crystal & case & functional & remark & result \\
\hline
F-terminated Si$_{0.5}$Ge$_{0.5}$(100)-(2×1) with one F per dimer atom & etch step F2(g) → F (on a further Si) + F (on the site's neighbour Ge and a further Ge), with the surface's Ge-Ge parted (the first reaction of F2 near the Si-Ge back bond of (*Ge)2(*GeF)SiF), at a site with one Si that starts bonded to F at 1.59, Ge at 2.38, Ge at 2.39 and Ge at 2.46 Å, 1.22 nm² cell & HSE06-D3(BJ)//r²SCAN+rVV10 & r2SCAN+rVV10 missed its lab check on barriers; another bond may react more easily; one random arrangement of the alloy & barrier height ΔE‡ above the adsorbed pre-reaction complex 0.13 eV; TS energy relative to isolated reactants 0.14 eV; reverse barrier height 5.20 eV; overall energy barrier (largest rise from any state to a later one) 0.14 eV \\
β-phase Si$_3$N$_4$(0001) with surface group densities of 6.0 nm⁻² (NH$_2$) and 6.0 nm⁻² (NH) & reaction N-SiHCl2* + NH2 → N-SiHCl(NH2)* + Cl (ligand's substitution by a radical; following N-H* + SiHCl3 → N-SiHCl2* + HCl; the grafted Si is bonded to one NH of the surface), 1.50 nm² cell & HSE06-D3(BJ)//r²SCAN+rVV10 & not checked against measurements; a barrierless path may exist; a higher saddle may lie on the way; a lower path may exist; an electron probably moves on adsorption; its electronic state is in doubt; the surface has already gained unpaired spins & ΔE‡ (from the adsorbed state) 0.61 eV \\
hydroxylated (0001) surface of α-quartz SiO$_2$ with 9.7 geminal Si-OH groups per nm² & etch step (*O)SiF3 + H(g) → *O• + SiHF3(g) (H• breaking the last Si-O back bond, from the Si side; once the site has reacted with 1 HF), 1.44 nm² cell & HSE06-D3(BJ)//r²SCAN+rVV10 with a CCSD(T) cluster correction & this method missed its lab check on barriers; a lower path may exist; semilocal DFT tends to lower or remove radicals' barriers & barrier height ΔE‡ above the adsorbed pre-reaction complex 2.04 eV; TS energy relative to isolated reactants 2.04 eV; backward barrier from the surface-bound products 0.24 eV; overall energy barrier (largest increase from any state to a subsequent one, including desorption) 2.19 eV \\
H-covered Ge(100)-(2×1) at 1 ML (one H per dimer atom) & reaction Ge-H* + AlCl3 → Ge-AlCl2* + HCl (ligand exchange on a hydrogen-ended surface), 1.28 nm² cell & HSE06-D3(BJ)//r²SCAN+rVV10 & not checked against measurements; a higher saddle may lie on the way; other bonds change too & ΔE‡ (from the adsorbed state) 1.38 eV; E$_{TS}$ relative to separated reactants 0.33 eV; backward barrier from the adsorbed products 0.41 eV; overall energy barrier including desorption (largest rise from any state to a later one) 1.57 eV \\
Pt(111) clean surface & reaction Br* + H* → HBr (ligand's removal by adsorbed hydrogen; following HBr → Br* + H*), 1.07 nm² cell & RPBE//r²SCAN+rVV10 & not checked against measurements; its electronic state is in doubt; the products lie above the transition state; the saddle covers only part of the step; the saddle may be that of another motion & barrier height 0.16 eV; overall energy barrier including desorption (largest rise from any state to a later one) 0.68 eV \\
Si(100)-2×1 with the dangling bond of every dimer atom saturated by one Cl & etch step (*Si)2(*SiCl)Si• + Cl2(g) → (*Si)2(*SiCl)SiCl + Cl(g) (the dangling bond taking Cl from Cl2), 1.18 nm² cell & rev-vdW-DF2//r²SCAN+rVV10 & r2SCAN+rVV10 missed its lab check on barriers; a higher saddle may lie on the way; semilocal DFT tends to lower or remove radicals' barriers & barrier height ΔE‡ above the adsorbed pre-reaction complex 0.07 eV \\
ZnF$_2$(110) facet & ligand transfer F* + AlCl(CH3)2 → CH3* + AlFCl(CH3), which hands CH3 to a top Zn atom (originally bonded to 5 F; already with 1 CH3 in place of as many F), 1.65 nm² cell & ωB97M-V//r²SCAN+rVV10 & r2SCAN+rVV10 missed its lab check on barriers; a higher saddle may lie on the way; a lower path may exist; the barrier may be largely the molecule's release from another site & barrier height measured from the adsorbed state 1.44 eV; transition state energy with respect to the separated reactants -0.70 eV; backward barrier from the adsorbed product state 0.53 eV \\
clean AlN(0001) slab with Al adatoms in 2×2 periodicity & reaction B(C2H5)3(g) → B(C2H5)2* + C2H5* (dissociative adsorption; B(C2H5)2 goes to the Al adatom and C2H5 to the Al rest atom) at an adatom and the nearest rest atom (bare Al and bare Al), 1.00 nm² cell & r²SCAN+rVV10 & this method missed its lab check on barriers & intrinsic activation energy (adsorbed state to transition state) 0.72 eV; TS energy relative to isolated reactants -0.68 eV; activation barrier for the reverse reaction 0.45 eV; overall energy barrier (largest rise from any state to a subsequent one) 0.72 eV \\
otherwise uncovered (10-10) surface of GaN & reaction NH3(g) + Cl* → NH2* + HCl(g) (exchange with a surface group; the molecule's H atom bonds to the surface group's Cl atom, and the rest of the molecule stays on the surface) at a surface Ga atom, a neighbouring N bears H, 1.32 nm² cell & RPBE//r²SCAN+rVV10 & not checked against measurements; a higher saddle may lie on the way; the barrier may be largely the molecule's release from another site & ΔE‡ (from the adsorbed state) 2.57 eV; E$_{TS}$ relative to separated reactants 1.35 eV; backward barrier from the adsorbed products 0.08 eV; overall energy barrier including desorption (largest rise from any state to a later one) 2.65 eV \\
otherwise uncovered (110) surface of GaAs & reaction C2H5* + H* → C2H6(g) (recombinative desorption) at two bonded surface atoms (Ga-C2H5 and As-H), 1.35 nm² cell & HSE06-D3(BJ)//r²SCAN+rVV10 & r2SCAN+rVV10 missed its lab check on barriers; a higher saddle may lie on the way & barrier height 1.55 eV; backward barrier from the adsorbed products 1.93 eV \\
bare monoclinic ZrO2(-111) & reaction SiCl3* → SiCl2* + Cl* (further dissociation; following Si2Cl6 → SiCl3* + SiCl3*; the grafted Si is bonded to one O of the surface; SiCl3 = trichlorosilyl), 1.33 nm² cell & RPBE//r²SCAN+rVV10 & not checked against measurements; the saddle covers only part of the step & barrier height 1.04 eV; activation energy of the reverse reaction 0.74 eV \\
hydroxylated m-HfO$_2$(-111) surface with 2.3 nm⁻² terminal and 2.3 nm⁻² bridging OH & reaction O-H* + O-GaMe2* → (O)2GaMe* + CH4 (later ligand exchange; following O-H* + GaMe3 → O-GaMe2* + CH4; the grafted Ga is bonded to one O and one OH of the surface), 1.31 nm² cell & rev-vdW-DF2//r²SCAN+rVV10 & r2SCAN+rVV10 missed its lab check on barriers & activation energy E$_a$ 1.55 eV; backward activation energy from the adsorbed product complex 1.29 eV \\
fluorinated β-Ga$_2$O$_3$(010) with 11.6 F/nm² & ligand transfer F* + AlCl(CH3)2 → Cl* + AlF(CH3)2, which hands Cl to a top Ga atom (originally bonded to 3 F and 2 O), 1.37 nm² cell & HSE06-D3(BJ)//r²SCAN+rVV10 & r2SCAN+rVV10 missed its lab check on barriers; a higher saddle may lie on the way; a lower path may exist; the surface is metastable, as it has a lower form & barrier height measured from the adsorbed state 0.45 eV; transition state energy with respect to the separated reactants -1.82 eV; backward barrier from the adsorbed product state 0.34 eV \\
clean Si(001)-2×1, strained by +3.0% in its plane & reaction C (second layer) + Si (top layer) → C (top layer) + Si (second layer) (direct exchange between the top two layers; the two bonded atoms swap places directly, with no adatom or vacancy to help), 2.51 nm² cell & r²SCAN+rVV10 & not checked against measurements; a bare dimer is flat rather than buckled in some state; a structure isn't fully relaxed; its electronic state is in doubt; on this stretched face a flat dimer may be lower; the path was followed in a higher electronic state; the reference surface relaxed to a lower form; the surface rearranged as it relaxed & barrier height 1.32 eV \\
Rh(111) clean surface & reaction Cl* + AlMe2* → AlMe2Cl (ligand's removal by a reducing agent's fragment; following AlMe2Cl → AlMe2* + Cl*; the grafted Al is bonded to three Rh of the surface), 0.99 nm² cell & RPBE//r²SCAN+rVV10 & not checked against measurements; its electronic state is in doubt; r2SCAN+rVV10's magnetism here may be an artefact & barrier height 0.20 eV; backward barrier from the adsorbed products 0.17 eV; overall energy barrier including desorption (largest rise from any state to a later one) 0.78 eV \\
0.5 ML O/W(110) in the (2×1) phase with O in threefold hollows & reaction Ti(NMe2)4 → Ti(NMe2)3* + NMe2* (dissociative adsorption), 1.13 nm² cell & RPBE//r²SCAN+rVV10 & r2SCAN+rVV10 missed its lab check on barriers & ΔE‡ (from the adsorbed state) 0.18 eV; E$_{TS}$ relative to separated reactants 2.00 eV; activation energy of the reverse reaction 1.16 eV; overall energy barrier (largest rise from any state to a later one) 2.00 eV \\
otherwise clean InN(10-10) & reaction Cl* + H* → HCl(g) (recombinative desorption) at two bonded surface atoms (In-Cl and N-H), 1.61 nm² cell & rev-vdW-DF2//r²SCAN+rVV10 & r2SCAN+rVV10 missed its lab check on barriers; no saddle was found & barrier height 2.96 eV \\
amorphous Si2N2O with 1.7 NH2, 3.4 OH and 3.4 NH per nm² & reaction NH2* + MeOH → OMe* + NH3 (surface group's replacement), 1.18 nm² cell & rev-vdW-DF2//r²SCAN+rVV10 & not checked against measurements; a more strongly bound state lies off this path; its edge-sharing tetrahedra may be unusually reactive; one patch of a glass that a learned potential made; the gas binds more strongly elsewhere, from where a barrier would be higher & intrinsic activation energy (adsorbed state to transition state) 1.07 eV \\
amorphous AlOF & ligand transfer F* + BBr3 → Br* + BFBr2, which hands Br to a top Al atom (originally bonded to 4 F and 2 O), 1.39 nm² cell & RPBE//r²SCAN+rVV10 & r2SCAN+rVV10 missed its lab check on barriers; a lower path may exist; one site of one small amorphous model; the saddle may be that of another motion; the starting site has a lower form & barrier height measured from the initial state of the reaction path 1.22 eV; transition state energy with respect to the separated reactants 1.49 eV; backward barrier from the adsorbed product state 0.25 eV \\
Na$_2$Si$_2$O$_5$ in the amorphous state & reaction Si-O + HF → Si-F + H-O of one molecule with one Si-O bond, at one 1.57 Å bond picked for a low transition state, with the attacked Si bonded to 4 O, and the leaving O to 1 Si and 3 Na at angles of 94°, 99° and 127° to the bond & r²SCAN on r²SCAN+rVV10 geometries & barely checked against measurements; a learned potential made the glass; other bonds change too; probably about 0.2 eV too low, to judge by coupled cluster on molecules; the search is unsure in glasses with a metal; includes the molecule's move from another atom, where it may react more easily; the attacked bond doesn't fully break; a higher saddle may lie on the way & E$_a$ (from the molecule's lowest state next to the bond) 0.07 eV \\